Calculated properties

| Crystal | Case | Theory | Remark | Result |
|---|---|---|---|---|
| GeSe2 (amorphous) | reaction Se-Se + H2S → Se-SH + H-Se of one molecule with one Se-Se bond, at one 2.34 Å bond picked for a low transition state and for a low product, with the attacked Se bonded to 1 Se and 1 Ge, and the leaving Se to 1 Se and 1 Ge at an angle of 101° to the bond | PBE0-D3(BJ) on r2SCAN+rVV10 geometries | a learned potential made the glass; a higher saddle may lie on the way | calculated supercell bandgap at the Γ point in the transition state 2.50 eV |
| amorphous WO3 | reaction W-O + H2O → W-OH + H-O of one molecule with one W-O bond, at one 1.76 Å bond picked for a low transition state, with the attacked W bonded to 5 O, and the leaving O to 2 W at an angle of 126° to the bond | r2SCAN+rVV10 | a learned potential made the glass; its cells are open ones, with large voids | calculated zone-center band gap of the bare supercell before adding the molecule 2.59 eV; calculated HOMO–LUMO gap of the reactant-complex cell at Γ 2.47 eV; calculated supercell bandgap at the Γ point in the transition state 2.62 eV; calculated Γ-point electronic gap of the cell in the reaction's final state 2.61 eV |
| amorphous La2Si2O7 | reaction La-O + CH3OH → La-OCH3 + H-O of one molecule with one La-O bond, at one 2.16 Å bond picked for a low transition state and for a low product, with the attacked La bonded to 6 O, and the leaving O to 3 La at angles of 127° and 138° to the bond | PBE0-D3(BJ) on r2SCAN+rVV10 geometries | a learned potential made the glass | calculated zone-center band gap of the bare supercell before adding the molecule 6.68 eV |
| amorphous Ga2O3 | reaction Ga-O + HBr → Ga-Br + H-O of one molecule with one Ga-O bond, at one 2.01 Å bond picked as typical, with the attacked Ga bonded to 6 O, and the leaving O to 3 Ga at angles of 107° and 131° to the bond | PBE0-D3(BJ) on r2SCAN+rVV10 geometries | a learned potential made the glass | calculated zone-center band gap of the bare supercell before adding the molecule 4.38 eV |
| TiSi2O6 (amorphous) | reaction Ti-O + NH3 → Ti-NH2 + H-O of one molecule with one Ti-O bond, single site chosen for low TS energy, bond length: 1.82 Å, attacked Ti coordination: 6 O, leaving O coordination: 1 Si + 1 Ti, bond angle at that O: 140° | PBE0-D3(BJ) on r2SCAN+rVV10 geometries | a learned potential made the glass | calculated zone-center band gap of the bare supercell before adding the molecule 5.79 eV; calculated HOMO–LUMO gap of the reactant-complex cell at Γ 5.57 eV |
| hydrogenated a-SiC containing 42 atom % H (Si40C44H60 supercell) | reaction Si-CH3 + HBr → Si-Br + CH4 of one molecule with one Si-CH3 bond, one representative site: d(Si–C) = 1.86 Å, attacked Si neighbors 4 C, leaving C neighbors 3 H + 1 Si, ∠Si–C–X = 107°, 113°, 114° from this bond | r2SCAN+rVV10 | the glass is a bond-switching model | calculated zone-center band gap of the bare supercell before adding the molecule 2.84 eV; calculated HOMO–LUMO gap of the reactant-complex cell at Γ 2.84 eV; calculated Γ-point electronic gap of the cell in the reaction's final state 2.92 eV |
| amorphous Zr2Al2O7 | reaction Zr-O + H2 → Zr-H + H-O of one molecule with one Zr-O bond, at one 2.21 Å bond picked as typical, with the attacked Zr bonded to 7 O, and the leaving O to 2 Al and 1 Zr at angles of 97° and 139° to the bond | PBE0-D3(BJ) on r2SCAN+rVV10 geometries | a learned potential made the glass | calculated zone-center band gap of the bare supercell before adding the molecule 6.20 eV; calculated HOMO–LUMO gap of the reactant-complex cell at Γ 6.25 eV |
| Y2O3 (amorphous) | reaction Y-O + NH3 → Y-NH2 + H-O of one molecule with one Y-O bond, for one 2.16 Å bond chosen as representative, with 6 O around the Y under attack and 4 Y around the leaving O, at 87°, 100° and 105° to the bond | PBE0-D3(BJ) on r2SCAN+rVV10 geometries | a learned potential made the glass; the attacked bond doesn't fully break | calculated supercell bandgap at the Γ point in the transition state 5.91 eV; calculated Γ-point electronic gap of the cell in the reaction's final state 5.89 eV |
| Hf2Si2O5N2 (amorphous) | reaction Si-N + HCl → Si-Cl + H-N of one molecule with one Si-N bond, at one 1.78 Å bond picked for a low product and as typical, with the attacked Si bonded to 3 O and 1 N, and the leaving N to 3 Si at angles of 116° and 120° to the bond | PBE0-D3(BJ) on r2SCAN+rVV10 geometries | a learned potential made the glass | calculated zone-center band gap of the bare supercell before adding the molecule 4.96 eV |
| organosilicate glass (SiCOH) with one methyl group to each Si (modelled as Si22C22O33H66) | reaction Si-CH3 + H2S → Si-SH + CH4 of one molecule with one Si-CH3 bond, at one 1.85 Å bond picked for a low product, with the attacked Si bonded to 2 O and 2 C, and the leaving C to 3 H and 1 Si at angles of 111°, 111° and 112° to the bond | PBE0-D3(BJ) on r2SCAN+rVV10 geometries | the glass is a bond-switching model | calculated zone-center band gap of the bare supercell before adding the molecule 7.66 eV; calculated HOMO–LUMO gap of the reactant-complex cell at Γ 6.78 eV; calculated supercell bandgap at the Γ point in the transition state 5.86 eV; calculated Γ-point electronic gap of the cell in the reaction's final state 6.97 eV |
| amorphous LaAlO3 | reaction Al-O + H2S → Al-SH + H-O of one molecule with one Al-O bond, at one 1.78 Å bond picked as typical, with the attacked Al bonded to 4 O, and the leaving O to 2 Al and 2 La at angles of 95°, 100° and 135° to the bond | PBE0-D3(BJ) on r2SCAN+rVV10 geometries | a learned potential made the glass; the molecule falls apart with no barrier | calculated Γ-point electronic gap of the cell in the reaction's final state 5.29 eV |
| GeSe (amorphous) | reaction Ge-Se + HF → Ge-F + H-Se of one molecule with one Ge-Se bond, attack on Ge bonded to 4 Se, cleaving one typical 2.4 Å bond to Se that bridges 2 Ge at 98° | PBE0-D3(BJ) on r2SCAN+rVV10 geometries | a learned potential made the glass; the highest of 2 saddles | calculated supercell bandgap at the Γ point in the transition state 1.79 eV |
| ZrSiO4 (amorphous) | reaction Si-O + H2 → Si-H + H-O of one molecule with one Si-O bond, at one 1.59 Å bond of the attacked SiO4 unit, selected for low transition-state energy, the leaving O bridging 1 Si and 1 Zr at an angle of 126° | PBE0-D3(BJ) on r2SCAN+rVV10 geometries | a learned potential made the glass | calculated zone-center band gap of the bare supercell before adding the molecule 6.33 eV; calculated HOMO–LUMO gap of the reactant-complex cell at Γ 6.32 eV |
| ZnSnO3 (amorphous) | reaction Sn-O + HF → Sn-F + H-O of one molecule with one Sn-O bond, one site chosen for a low-lying TS, bond length 2 Å, attacked Sn neighbors: 5 O, leaving O neighbors: 2 Sn + 1 Zn, angles to the bond: 126°, 132° | PBE0-D3(BJ) on r2SCAN+rVV10 geometries | a learned potential made the glass; the molecule falls apart with no barrier; the attacked bond doesn't fully break | calculated Γ-point electronic gap of the cell in the reaction's final state 3.17 eV |